Calculated properties

Formula & Symmetry & Case & Theory & Result \\
\hline
Y4HfN5 & I4/m, no. 87 & - & HSE & density of states within about 0.4 eV of the Fermi level 0.120 states/eV per atom \\
RhPt4Pd7 & P-3m1, no. 164 & - & optB88-vdW & density of states within about 0.4 eV of the Fermi level 1.646 states/eV per atom \\
TaSn2S2Se4 & P3m1, no. 156 & Va_Ta^0 defect, cell size N_atoms = 36 & HISS & density of states within about 0.4 eV of the Fermi level 0.143 states/eV per atom \\
Pt5InBi & P4/mmm, no. 123 & Va_Pt^0 defect (12-fold site), cell size N_atoms = 28 & r2SCAN+SOC & density of states within about 0.4 eV of the Fermi level 0.412 states/eV per atom \\
Zr6C2NSe3 & C2/m, no. 12 & I_Se defect (site 1 of 2), 1 of 9 replaced & DFT-LDA & density of states within about 0.4 eV of the Fermi level 0.423 states/eV per atom \\
Hf3Zr2TiN6 & P-3m1, no. 164 & O_N defect (site 2 of 3), 1 of 24 replaced & GGA-PBEsol & density of states within about 0.4 eV of the Fermi level 0.321 states/eV per atom \\
Hf3Zr3C2N4 & P3m1 & - & HSE & density of states within about 0.4 eV of the Fermi level 0.218 states/eV per atom \\
MnIrCoGe & F-43m & Sn substituting for Ge, 25% Sn & HSE & density of states within about 0.4 eV of the Fermi level 0.265 states/eV per atom; spin polarisation near the Fermi level 23.59 %; net spin moment of the cell 21.09 μB; largest spin moment on one atom 3.983 μB \\
BaSrAl4 & F-43m & K substituting for Sr, 1 in 4 & WC & density of states within about 0.4 eV of the Fermi level 0.531 states/eV per atom \\
Sc4Ga2CN & P-3m1, no. 164 & - & GGA-PBEsol & density of states within about 0.4 eV of the Fermi level 0.563 states/eV per atom \\
MgAgF4 & P21/c, no. 14 & - & GGA-PBEsol & density of states within about 0.4 eV of the Fermi level 0.411 states/eV per atom \\
Sc2TiPt9 & P4/mmm, no. 123 & Va_Pt^0 defect (site 2 of 4), cell size N_atoms = 24 & GGA-PBEsol & density of states within about 0.4 eV of the Fermi level 0.482 states/eV per atom \\